Computed values

The reaction C5HF6O2* + H* → Hhfac at a full inhibitor layer of hexafluoroacetylacetone (enol) (bound by Hhfac + OH* → C5HO2F6* + H2O; 2.5 per nm²) on amorphous HfO$_2$ with 6.7 OH per 100 Å² of surface (1.19 nm² cell) was studied in r2SCAN+rVV10 (remark: one patch of a glass that a learned potential made), where its d$_{TS}$(H–O) of the bond formed in the reaction equals 1.00 angstrom, its O–H separation at the saddle point for the bond that breaks equals 2.18 angstrom, its smallest of the 3 scissile oxygen–hafnium bond distances at the transition state equals 2.42 angstrom, its longest of the 3 scissile O–Hf bond lengths in the TS geometry equals 3.20 angstrom, its lower bound for the imaginary normal-mode frequency of the first-order saddle point equals 288 1/cm and its ZPE correction to the barrier equals -0.04 eV. Within r2SCAN+rVV10, the reaction Hacac → acac* + H* (by O-H scission, opening one of the surface's Si-O bonds; Hacac = acetylacetone (enol)) on methylated amorphous SiO$_2$ with 2.8 × 10¹⁴ Si-CH$_3$/cm² and 1.4 × 10¹⁴ OH/cm² (SiOCH model) (1.45 nm² cell) (remark: one patch of a glass that a learned potential made; the slab may have a lower form) is found to have a d$_{TS}$(H–O) of the bond formed in the reaction of 1.04 angstrom, a d$_{TS}$(O–Si) of the bond formed in the reaction of 1.71 angstrom, an O–H separation at the saddle point for the bond that breaks of 1.43 angstrom, an O–Si separation at the saddle point for the bond that breaks of 2.03 angstrom and a lower bound for the imaginary normal-mode frequency of the first-order saddle point of 60 1/cm.